DFT results

1. non-crystalline In-Zn oxide of metal composition In:Zn = 1:5, O atom (bonded to 4 Zn; 3.81 Å from the defect) at an O vacancy (charge +2; the missing O was bonded to 4 Zn; nearest metals Zn at 2.0 Å, Zn at 2.4 Å, Zn at 2.4 Å, Zn at 2.5 Å and Zn at 3.2 Å): HSE06 on r2SCAN geometries (remark: such values missed their lab check; a learned potential made the glass; includes a lasting rearrangement of the glass) ¹⁷O quadrupole coupling C_Q (eQV_zz/h) 2.20 MHz
2. c-Si, interstitial fluorine complexed with substitutional bismuth, charge 0, atom: Si with 1 F at 1.73 Å, 3 Si at 2.36 Å and 1 Bi at 2.75 Å, 1.7 Å from the defect: HSE06 ΔSCF on r2SCAN geometries (remark: such values missed their lab check; one k-point can split like atoms by about 0.3 eV; the frozen core may make Si's shifts 10 to 20% too large) Si 2p core-electron binding energy shift (ΔCEBE) relative to the pristine lattice 0.63 eV
3. wurtzite OZn, substitutional platinum on the zinc site, charge +1, spin 1/2, about Cs symmetry, nucleus: Zn with 4 O at 1.96 to 1.97 Å, 3.51 Å from the atom with the most spin, mean of 2 alike: DD-PBE0 on HSE06 geometries (remark: the isotropic part lacks core polarization) a_iso(⁶⁷Zn) -1.10 MHz, ⁶⁷Zn anisotropic hyperfine constant b (A∥ = a + 2b) 0.70 MHz
4. w-AlN, substitutional manganese on the aluminum site, charge +2, 2 unpaired electrons, no free-carrier scattering, 1e20 defects/cm³: r2SCAN + T-matrix and Boltzmann transport (remark: this method missed its lab check on dopants that give free carriers; the defect's scattering is probably a little low; leaves out scattering by the defect's spin or reorientation) mean phonon scattering rate at 2 THz due solely to defect-induced IFC changes 0.13 ns⁻¹, mean phonon scattering rate at 3 THz due solely to defect-induced IFC changes 0.63 ns⁻¹, mean phonon scattering rate at 4 THz due solely to defect-induced IFC changes 2.0 ns⁻¹, mean phonon scattering rate at 6 THz due solely to defect-induced IFC changes 11 ns⁻¹, mean phonon scattering rate at 8 THz due solely to defect-induced IFC changes 57 ns⁻¹, mean phonon scattering rate at 12 THz due solely to defect-induced IFC changes 85 ns⁻¹
5. 3C-CSi [F4̄3m, No. 216], silicon–carbon divacancy, 3C polytype, charge +1, spin 3/2, about C3v symmetry, nucleus: Si with 3 C at 1.86 to 1.87 Å, 3.78 Å from the atom with the most spin, mean of 3 alike: hybrid DFT (HSE06) (remark: a state with opposed spins is lower; not HSE06's ground state; the isotropic part lacks core polarization) smallest-magnitude principal value of the ²⁹Si hyperfine tensor -0.83 MHz, intermediate-magnitude principal value of the ²⁹Si hyperfine tensor -1.03 MHz, largest-magnitude principal component of A(²⁹Si) -1.91 MHz
6. a-InGaZnO₄ (cooling rate 270 K/ps), O atom (bonded to 2 In and 2 Zn; 3.94 Å from the defect) at interstitial H (charge -1; as H on metal; nearest metals In at 1.9 Å, In at 1.9 Å, Zn at 2.9 Å, Ga at 3.1 Å and Zn at 3.7 Å): HSE06 on r2SCAN geometries (remark: such values missed their lab check; a learned potential made the glass; usually not the lowest form at this charge) ¹⁷O quadrupole coupling C_Q (eQV_zz/h) -2.69 MHz
7. α-cristobalite SiO₂(101) terminated by 4.9 non-geminal single silanol groups per nm², reaction O-Zr(C5H5)(NMe2)2* + O3 → O-Zr(NMe2)2(C5H5O3)* (oxidant's insertion; following O-H* + ZrCp(NMe2)3 → O-Zr(C5H5)(NMe2)2* + HNMe2; the grafted Zr is bonded to one O of the surface), 1.63 nm² cell: rev-vdW-DF2//r2SCAN+rVV10 (remark: not checked against measurements; an electron probably moves on adsorption; one determinant describes ozone poorly; the surface has already gained unpaired spins) activation barrier relative to the adsorbed state 0.49 eV
8. transition state in the aqueous oxidation of the Si-Ge bond of SiH2(GeH3)-GeH3 (a cluster model of SiGe) by H2O2 with HF, 3 further explicit waters, etchant at 1 mol/L, its parts already together, one-step oxidation; at this point: Si-O forms, Ge-O forms, Si-Ge breaks, O-O breaks and 4 H transfers: ωB97M-V/SMD//B3LYP-D4 Si-Ge WBO (bond to leaving group) 0.73, partial charge on the central Si from IAO population analysis 0.63 e, q_IAO(leaving Ge) 0.18 e, WBI of the forming Si–O bond 0.47